First-principles data

Ir$_3$Mn$_2$Ge in P6$_3$/mmc, no. 194 by TASK (remark: not the ground state) → DOS within ~0.4 eV of E$_F$ 0.561 states/eV per atom, electron spin polarization in an energy window around E$_F$ 0.28 %, largest single-site spin moment (m$_{max}$) 4.342 Bohr magnetons
Ag$_2$MgTeSe$_4$ in Imma, no. 74, +1% biaxial strain in the (010) plane, other dimensions held by TM (remark: doubtful: the k-mesh, or the interpolation on it, may be too coarse) → DOS within ~0.4 eV of E$_F$ 0.315 states/eV per atom
AlRuTi in Amm2, no. 38, +3% uniaxial strain along [001] by r2SCAN+rVV10 → DOS within ~0.4 eV of E$_F$ 0.921 states/eV per atom
ordered CuS$_{0.5}$Te$_{0.5}$ in R3m, no. 160 by r²SCAN → DOS within ~0.4 eV of E$_F$ 0.722 states/eV per atom